{"compound": "trigonal Pt2Bi3Te", "space_group": "#147", "method": "LDA", "density of states within about 0.4 eV of the Fermi level [states/eV per atom]": 0.465}
{"compound": "CoOsF6", "space_group": "R-3", "system": "Cr substituting for Co, 1 in 4", "method": "PBEsol+U", "net spin moment of the cell [μB]": 19, "largest spin moment on one atom [μB]": 2.959}
{"compound": "ScNi2Al3", "space_group": "P63/mmc", "system": "Au substituting for Ni, 1 in 16", "method": "LDA", "remark": "doubtful: it includes the strain energy of another functional's geometry", "substitution energy [eV]": 0.48}
{"compound": "orthorhombic KAs", "space_group": "#19", "system": "(001) slab, 11.5 Å slab", "method": "r2SCAN", "ionization energy [eV]": 1.98}
{"compound": "cubic RhPdNiAl", "space_group": "#216", "method": "PBEsol", "lowest optical phonon at the zone centre (negative if imaginary) [cm⁻¹]": 164.1}
{"compound": "triclinic V2Pt3Se5Te5", "space_group": "#1", "system": "neutral Pt interstitial (Pt_i), supercell of 30 atoms", "method": "r2SCAN+D3(BJ)", "largest shift of a host atom [Å]": 0.380}
{"compound": "orthorhombic Y4Pd3Cu", "space_group": "#25", "system": "La atom occupying an Y lattice site (LaY) (next to 7 Pd), on 1 of 16 sublattice sites", "method": "r2SCAN+SOC", "density of states within about 0.4 eV of the Fermi level [states/eV per atom]": 0.650}
{"compound": "ZrAgAl", "space_group": "I4mm", "system": "(100) surface, 10.6 Å film", "method": "PBEsol", "density of states within about 0.2 eV of the Fermi level [states/eV per atom]": 0.772}
{"compound": "ScZrPtPd", "space_group": "F-43m", "system": "(110) surface, 7.0 Å film", "method": "r2SCAN", "mean distance to the nearest neighbour [Å]": 2.762, "distance between the film's outermost nuclei [Å]": 4.861, "shortest distance between two atoms [Å]": 2.646}
{"compound": "orthorhombic Y2CuSe", "space_group": "#63", "system": "(100) slab, 3.9 Å slab", "method": "vdW-DF3-opt1", "remark": "doubtful: it includes the strain energy of another functional's geometry", "surface energy [J/m²]": 1.34}
{"compound": "WAlO4", "space_group": "C2/m", "system": "Co substituting for Al, 25% Co", "method": "r2SCAN+rVV10", "remark": "doubtful: the moment doesn't fit the electron count, so bands are partly filled on this k-mesh", "net spin moment of the cell [μB]": 2.5, "largest spin moment on one atom [μB]": 2.392}
{"compound": "monoclinic HfV2O6", "space_group": "#12", "method": "EV93", "remark": "doubtful", "theoretical widest gap near the Fermi level [eV]": 1.786}
{"compound": "Zr5Te6", "space_group": "P-3m1", "system": "K substituting for Zr (site 1 of 4), 1 in 15", "method": "r2SCAN", "density of states within about 0.4 eV of the Fermi level [states/eV per atom]": 0.662}
{"compound": "CaO4Cl2", "system": "neutral O vacancy (VO) in a sheet, supercell of 28 atoms", "method": "r2SCAN+rVV10", "remark": "doubtful", "electron affinity [eV]": 1.74}
{"compound": "tetragonal Ag2CuAlSe4", "space_group": "#82", "system": "neutral Ag vacancy (VAg) (site 1 of 2), supercell of 32 atoms", "method": "SOGGA", "density of states within about 0.4 eV of the Fermi level [states/eV per atom]": 0.688}
{"compound": "monoclinic K2PuCl6", "space_group": "#12", "system": "(110) slab, 5.9 Å slab", "method": "HSE06", "largest spin moment on one atom [μB]": 4.246}